First-principles data

At the rVV10 level, ScFClI (R3m) shows an isotropic shear modulus μ (Hill approximation) of 14.01 GPa, a polycrystalline Young's modulus (Hill) of 37.29 GPa, an elastic modulus C11 of 94.14 GPa, an elastic modulus C12 of 58.64 GPa and an elastic modulus C13 of 11.96 GPa.

According to hybrid DFT (HSE06), HfCu3Se4 (P-43m) has a theoretical electronic band gap of 0.00 eV.

At the rVV10 level, Mg2Ga2S2Se3 (P-3m1) shows a compression modulus of 40 GPa.

At the DFT (r2SCAN) level, CsAgPo (P4/nmm) (+2% biaxial strain in the (001) plane) shows a V/N of 39.4 Å^3/atom.

According to HSE06+D3(BJ), V2CdCl6 (C2/m) (remark: not the ground state) has a net magnetic moment μ of 0.67 μ_B/atom.

According to DFT (LDA), GeCl3 (R-3) has an enthalpy of formation of -1.01 eV atom⁻¹.

At the LDA (VWN) level, Na2KAt3 (P-3m1) shows a theoretical lowest direct band-gap energy E_dir of 2.385 eV.

According to DFT (PBEsol), Cd3Se2Te (C2) has a Cd-site bond distance averaged over the first neighbor shell of 2.730 angstrom.